Computed values

[r²SCAN] Hf3NbC2N2 (space group R-3m, no. 166): CIELAB lightness = 79, color coordinate a* = 14, CIELAB b* = 48, C* value in CIELAB color space = 50
[r²SCAN] yttrium boride (YB12) (space group Fm-3m, no. 225): CIELAB lightness = 64, color coordinate a* = -2, CIELAB b* = -5, C* value in CIELAB color space = 5
[r²SCAN] Mg-Pd-Ga compound Mg4PdGa2 (space group Cmmm, no. 65): CIELAB lightness = 84, color coordinate a* = 3, CIELAB b* = 0.00, C* value in CIELAB color space = 3
[r²SCAN] Sc-Zr-Pt-Zn compound ScZrPtZn (space group Pmmm, no. 47): CIELAB lightness = 76, color coordinate a* = 2, CIELAB b* = 7, C* value in CIELAB color space = 7
[r²SCAN] Ti-Mn compound Ti2Mn (space group I4/mmm, no. 139): CIELAB lightness = 79, color coordinate a* = -2, CIELAB b* = -1, C* value in CIELAB color space = 2
[r²SCAN] ScNb5 (space group Cmmm): CIELAB lightness = 80, color coordinate a* = 5, CIELAB b* = 6, C* value in CIELAB color space = 8
[r²SCAN] Ca-Y-Ga compound CaYGa3 (space group Cmcm, no. 63): CIELAB lightness = 74, color coordinate a* = 1, CIELAB b* = 9, C* value in CIELAB color space = 9
[r²SCAN] Li-Au-Tl compound Li5Au2Tl (space group I4/mmm, no. 139): CIELAB lightness = 94, color coordinate a* = -1, CIELAB b* = 2, C* value in CIELAB color space = 2
[r²SCAN] lanthanum magnesium germanide (La4Mg5Ge6) (space group Cmc2_1, no. 36): CIELAB lightness = 77, color coordinate a* = 0.00, CIELAB b* = 1, C* value in CIELAB color space = 1
[r2SCAN+U] NaV2Cl6 (space group C2/m): CIELAB lightness = 39, color coordinate a* = -3, CIELAB b* = 0.00, C* value in CIELAB color space = 3
[r²SCAN] Zr-Nb-W compound ZrNbW6 (space group P4/mmm, no. 123): CIELAB lightness = 79, color coordinate a* = 3, CIELAB b* = 1, C* value in CIELAB color space = 3
[r²SCAN] SrPt12B6 (space group R-3m): CIELAB lightness = 77, color coordinate a* = 1, CIELAB b* = 3, C* value in CIELAB color space = 3
[r²SCAN] strontium platinum gallium boride (Sr2Pt6GaB) (space group R-3m, no. 166): CIELAB lightness = 80, color coordinate a* = 2, CIELAB b* = 3, C* value in CIELAB color space = 4
[r²SCAN] Fe5RhIr2 (space group I4/mmm): CIELAB lightness = 78, color coordinate a* = -1, CIELAB b* = -1, C* value in CIELAB color space = 1
[r²SCAN] Ba-In-Sn compound BaIn2Sn4 (space group Cmmm, no. 65): CIELAB lightness = 86, color coordinate a* = 0.00, CIELAB b* = -1, C* value in CIELAB color space = 1
[r²SCAN] Sc2Rh3Si5 (space group C2/c): CIELAB lightness = 74, color coordinate a* = 0.00, CIELAB b* = 2, C* value in CIELAB color space = 2
[r²SCAN] zinc niobium selenide (ZnNb2Se4) (space group C2/m, no. 12): CIELAB lightness = 65, color coordinate a* = 1, CIELAB b* = -7, C* value in CIELAB color space = 7
[r²SCAN] Sr-Co-Al compound SrCoAl4 (space group Pmma, no. 51): CIELAB lightness = 79, color coordinate a* = 0.00, CIELAB b* = 1, C* value in CIELAB color space = 1
[r²SCAN] Mg-Ni-Rh compound Mg8NiRh2 (space group C2/m, no. 12): CIELAB lightness = 79, color coordinate a* = 1, CIELAB b* = -1, C* value in CIELAB color space = 1
[r²SCAN] Y2In3Ge (space group Pmm2): CIELAB lightness = 81, color coordinate a* = 0.00, CIELAB b* = 2, C* value in CIELAB color space = 2
[r²SCAN] Hf4NiIr3 (space group I4/mmm): CIELAB lightness = 72, color coordinate a* = 4, CIELAB b* = 9, C* value in CIELAB color space = 10
[r²SCAN] Pd-Pt-Cu compound Pd5Pt2Cu (space group Immm, no. 71): CIELAB lightness = 89, color coordinate a* = 0.00, CIELAB b* = 4, C* value in CIELAB color space = 4
[r²SCAN] Li-Mg-Hg compound Li3MgHg2 (space group P-3m1, no. 164): CIELAB lightness = 91, color coordinate a* = 1, CIELAB b* = 0.00, C* value in CIELAB color space = 1
[r²SCAN] ordered LaNi2Sb1.5P0.5 (space group P-4m2, no. 115): CIELAB lightness = 75, color coordinate a* = -2, CIELAB b* = 6, C* value in CIELAB color space = 6
[r²SCAN] LaRh4Zn8 (space group I4/mmm): CIELAB lightness = 76, color coordinate a* = 1, CIELAB b* = 0.00, C* value in CIELAB color space = 1
[r²SCAN] titanium iron phosphide (TiFe4P2) (space group P4_2/mnm, no. 136): CIELAB lightness = 78, color coordinate a* = 1, CIELAB b* = 1, C* value in CIELAB color space = 2
[r2SCAN+rVV10] Tl2AgCuSe4 (space group I-4): CIELAB lightness = 61, color coordinate a* = 3, CIELAB b* = 8, C* value in CIELAB color space = 8
[r2SCAN+rVV10] scandium selenide (ScSe) (space group Cmcm, no. 63): CIELAB lightness = 63, color coordinate a* = 16, CIELAB b* = 28, C* value in CIELAB color space = 33
[r²SCAN] Mg-Zr-In compound MgZr9In2 (space group P4/mmm, no. 123): CIELAB lightness = 79, color coordinate a* = 1, CIELAB b* = 3, C* value in CIELAB color space = 3
[r²SCAN] LaY4Mg (space group P4/mmm): CIELAB lightness = 78, color coordinate a* = 1, CIELAB b* = -2, C* value in CIELAB color space = 2
[r²SCAN] hafnium copper indium nitride (Hf4CuInN2) (space group P-6m2, no. 187): CIELAB lightness = 75, color coordinate a* = 5, CIELAB b* = 0.00, C* value in CIELAB color space = 5
[r²SCAN] Ti-Ta-Nb compound TiTa6Nb5 (space group Immm, no. 71): CIELAB lightness = 73, color coordinate a* = 6, CIELAB b* = -2, C* value in CIELAB color space = 6